Formula  Symmetry  System  Functional  Remark  Result
cubic yttrium oxide  -  (Ca_Y–F_O) defect complex, charge-state-specific ground-state geometry  HSE06 hybrid DFT  the supercell may bias an open shell's anisotropy; not checked against measurements  change in charged-state formation energy at EF = VBM, q = -1, hydrostatic ΔV/V = -1.5% 74 meV; change in charged-state formation energy at EF = VBM, q = -1, hydrostatic ΔV/V = +1.5% -77 meV; strain-induced change in formation energy of the defect in charge state -1 with the Fermi level at the valence band maximum, most favourable orientation, (001) biaxial strain of -2% 44 meV; strain-induced change in formation energy of the defect in charge state -1 with the Fermi level at the valence band maximum, most favourable orientation, (001) biaxial strain of +2% -178 meV; formation energy at -1% strain under [110] uniaxial stress relative to the unstrained crystal, charge state -1, energetically most favourable orientation, Fermi level at the valence band maximum 2 meV; formation energy at +1% strain under [110] uniaxial stress relative to the unstrained crystal, charge state -1, energetically most favourable orientation, Fermi level at the valence band maximum -41 meV
gaseous Re(HCOO)F5  -  -  ωB97M-V//ωB97X-D3(BJ)  -  multiplicity of the most stable spin state 2
initially unpassivated ZrN(100) with bromine adsorbed to an areal density of 9.5 atoms/nm²  -  0.84 nm^2 surface supercell  r2SCAN+rVV10  -  avg. Bader partial charge prior to modification, surface Zr binding 1 added Br 1.99 e; average Bader charge on surface Zr atoms with 1 added Br, after surface modification 2.19 e; mean Zr–N back-bond length before modification, for back bonds that stay intact, surface Zr bonded to 1 of the added Br 2.268 Å; mean d(Zr–N) of intact back bonds, post-modification, surface Zr with 1 added Br 2.303 Å
amorphous multicomponent oxide with In, Ga and Zn cations in a mole ratio of 3:1:1  -  O atom (bonded to 2 In, 1 Ga and 1 Zn; 3.06 Å from the defect) at interstitial H (charge -1; as a hydroxyl; nearest metals Zn at 2.3 Å, In at 2.5 Å, Zn at 2.5 Å, In at 2.7 Å and In at 3.0 Å)  LAK on r2SCAN geometries  such values missed their lab check; a learned potential made the glass; metals trap two of the electrons, and in HSE06 such forms are almost never as stable as charge +1  electric quadrupole coupling constant C_Q of the O-17 nucleus 2.46 MHz
NaCl (sodium chloride)  Fm-3m  [110] tensile deformation with full transverse and shear relaxation  r2SCAN meta-GGA  past the first instability in r2SCAN  d_min(Na–Cl) at peak stress (neighbor pairs of the unstrained lattice) 2.66 Å; d_max(Na–Cl) at peak stress over pairs that are neighbors at zero strain 3.20 Å
Al–ligand bond breaking on Al-terminated NiAl(100) (Al(CH3CH(CH2)CH3)(CH2CHCH2)* → Al(CH3CH(CH2)CH3)* + CH2CHCH2*)  -  -  harmonic transition-state theory on optB88-vdW//rev-vdW-DF2  the same calculation in rev-vdW-DF2 missed its lab check on barriers  log10(k1/s⁻¹), forward step, T = 200 °C 7.8; log10(k1/s⁻¹), forward step, T = 300 °C 8.8; log10(k1/s⁻¹), forward step, T = 400 °C 9.4; log10 kb (s⁻¹ per site, unit coverages) at 300 °C 1.5
nitrogen substituting for oxygen near the interface of amorphous HfO2 on amorphous SiO2  -  mixed Hf/Si coordination (1 Hf, 1 Si), 0.7 Å inside a-HfO2 from interface 1  HSE06 hybrid DFT  one site in one model; one charge is only metastable; the glass itself may hold the carrier; not converged with the cell's size; this method missed its lab check; includes rebonding  vertical defect level above the valence band edge of amorphous HfO2, charge state +3 to +2 1.15 eV; Franck-Condon relaxation energy in charge state +2 after the vertical transition from +3 1.57 eV; total mass-weighted displacement, +3/+2 18.4 amu^½ Å
4H-silicon carbide  P63mc  (Mg_Si–P_C) defect complex, on the quasi-cubic site of C and the quasi-cubic site of Si, net spin 1 μB at charge 0 and 0 μB at charge -1  r2SCAN meta-GGA  such barriers missed their lab check, and real ones can be far lower  Eb,n (classical, CC diagram, q = 0 before capture) 1.74 eV; Marcus hole-capture barrier, q = -1 0.09 eV
shorted metal-ferroelectric-metal structure of Pca2_1 Hf0.5Zr0.5O2(001) with W(110) as top and bottom electrodes  -  8 cation planes thick, ordered alloy, bcc W strained to fit the film, abrupt single-domain model, polarization counted from cubic fluorite, with Zr in place of all the outermost cations at its top interface, polarized toward the top interface  LDA on r2SCAN+rVV10 geometries  the same calculation in HSE06 missed its lab check  electron Schottky barrier height with polarization pointing away from the interface 1.26 eV; n-type Schottky barrier with polarisation pointing towards the interface 1.75 eV; p-type SBH (polarization away from the interface) 2.74 eV; hole barrier height for polarization directed toward the interface 2.25 eV
homogeneous gas reaction in which HfF4 and BCl3 swap ligands to yield HfClF3 and BCl2F  -  -  transition-state theory with Eckart tunneling on PW6B95-D3(BJ)//ωB97X-D3(BJ)  not checked against measurements; overstated, as the saddle lies below the reactants  log10 k_HPL at 100 °C (k in cm³/molecule/s) -12.6; log10 k_HPL at 200 °C (k in cm³/molecule/s) -12.8; log10 k_HPL at 300 °C (k in cm³/molecule/s) -12.9; log10 k_HPL at 400 °C (k in cm³/molecule/s) -13.0
O-vacancy defect near the interface of an amorphous La2O3 film on amorphous SiO2  -  1.2 Å into the amorphous SiO2 from interface 1, total charge 0, reaction: Si-Si + HF → Si-F + H-Si  r2SCAN+rVV10  one path at one site in one model; may include a change elsewhere in the stack; not checked against measurements  energy of the initial state with respect to the neutral site plus free HF -0.73 eV; transition-state energy relative to the isolated neutral site and gas-phase HF 0.80 eV
bare non-crystalline Al2O3  -  N atom (bonded to 2 C, and to Al of the surface) of intact adsorbed pyridine, areal coverage of 0.90 per square nanometer  PBEsol ΔSCF on r2SCAN+rVV10 geometries  not checked against measurements; one small patch, and a learned potential made the glass; a bond of the surface opens; less sure, as electrons probably drifted into a level that the hole pulls down  core-level N 1s binding-energy shift relative to N bonded to 2 C in gaseous pyridine 2.06 eV
gas-phase reaction SiCl(CH3)3 + CH3SH → Si(CH3)3(SCH3) + HCl  -  -  PW6B95-D3(BJ)//ωB97X-D3(BJ)  the same calculation in ωB97M-V missed its lab check on activation energies  Δ‡H at 298 K (singlet PES, referenced to separated reactants) 131.0 kJ mol⁻¹
shorted parallel-plate capacitor made of (0001)-oriented WZ Al0.67Sc0.33N and (111)-oriented, titanium-terminated TiN electrodes  -  8 cation planes thick, ordered alloy with zigzag chains of the rarer cation, rock-salt TiN strained to fit the film, abrupt single-domain model, with Nb in place of the metal of the electrode's first plane at its top interface, polarized toward the top interface, planes counted from the interface that the polarization points away from  r2SCAN+rVV10  not checked against measurements; the electrode is strained by up to 5.6%  out-of-plane polar cation–anion displacement in cation layer 1 0.63 Å; out-of-plane polar cation–anion displacement in cation layer 2 0.52 Å; out-of-plane polar cation–anion displacement in cation layer 3 0.53 Å; out-of-plane polar cation–anion displacement in cation layer 4 0.54 Å; out-of-plane polar cation–anion displacement in cation layer 5 0.53 Å; out-of-plane polar cation–anion displacement in cation layer 6 0.53 Å
rhombohedral lanthanum aluminate  -  Mg_Al center, using elemental reference phases for the atomic chemical potentials  rev-vdW-DF2 with HSE06 band edges  not checked against measurements  energy of defect formation with the Fermi level at the gap centre 1.80 eV; stable charge state q at midgap EF -1 e
adsorbate-free Ti (0001) facet  -  C atom (in CO; bonded to O, and to 3 Ti of the surface) of the adsorbed product of the step CoCp(CO)2 → Co(C5H5)(CO)* + CO*, areal coverage of 0.84 per square nanometer  r2SCAN ΔSCF on r2SCAN+rVV10 geometries  its lab check passed, but had no case like this; the product may have lower forms  C 1s core-level binding energy (CLBE, Fermi-level reference, aligned to one measured peak) 283.58 eV